Calculated properties

## BeAl2P2 (P63/mmc)
r2SCAN+D3(BJ) results
electronic DOS in a window of about ±0.2 eV centered on the Fermi energy: 0.071 states/eV per atom

## Y2TaCo2 (Immm), +1.5% biaxial strain in the (001) plane
r²SCAN results
electronic DOS in a window of about ±0.2 eV centered on the Fermi energy: 0.850 states/eV per atom
E_strained − E_unstrained: 5.217 meV/atom
average in-plane normal stress (+ tensile, − compressive): 2.868 GPa

## Zr4ZnCdC2 (P-6m2)
r²SCAN results
electronic DOS in a window of about ±0.2 eV centered on the Fermi energy: 0.635 states/eV per atom

## Cu3AsCl3 (Pm)
LDA results
electronic DOS in a window of about ±0.2 eV centered on the Fermi energy: 0.122 states/eV per atom

## Hg2SeTe (Pmmn)
HSE results
electronic DOS in a window of about ±0.2 eV centered on the Fermi energy: 0.368 states/eV per atom

## Sr2RuAgZn6 (C2/m)
r²SCAN results
electronic DOS in a window of about ±0.2 eV centered on the Fermi energy: 0.403 states/eV per atom

## VSn2S5Se (P3m1)
r2SCAN+rVV10 results
electronic DOS in a window of about ±0.2 eV centered on the Fermi energy: 0.176 states/eV per atom
spin polarization P close to the Fermi level: 87.94 %
largest atomic spin magnetic moment: 1.381 μ_B

## Ag7Cd (Fmmm)
rMS-RPBEl results
electronic DOS in a window of about ±0.2 eV centered on the Fermi energy: 0.266 states/eV per atom

## IrAg2Ni (I4/mmm)
GGA-PBEsol results
electronic DOS in a window of about ±0.2 eV centered on the Fermi energy: 1.544 states/eV per atom
average electron speed at the Fermi level: 2.108 10⁵ m/s
spin polarization P close to the Fermi level: -51.94 %
largest atomic spin magnetic moment: 0.497 μ_B

## CoPtGeSi (Pmc21), +5.4% shear strain between [001] and [100]
mBEEF results
electronic DOS in a window of about ±0.2 eV centered on the Fermi energy: 0.200 states/eV per atom

## NiSe2 (C2/m), +1.2% biaxial strain in the (001) plane
GGA-PBEsol results
electronic DOS in a window of about ±0.2 eV centered on the Fermi energy: 0.543 states/eV per atom
E_strained − E_unstrained: 2.555 meV/atom
average in-plane normal stress (+ tensile, − compressive): 1.936 GPa

## TiZnSn (P63/mmc), on the lattice of TiZnAl
GGA-PBEsol results
electronic DOS in a window of about ±0.2 eV centered on the Fermi energy: 1.022 states/eV per atom
elastic stiffness c11: 228.5 GPa
elastic stiffness c12: 252.8 GPa
elastic stiffness c13: 147.4 GPa
elastic stiffness c33: 215.0 GPa
elastic stiffness c44: 93.90 GPa